| Formula | System | Method | Remark | Electron work function [eV] |
|---|---|---|---|---|
| ClFeO | freestanding sheet | AM05 | not the ground state | 6.13 |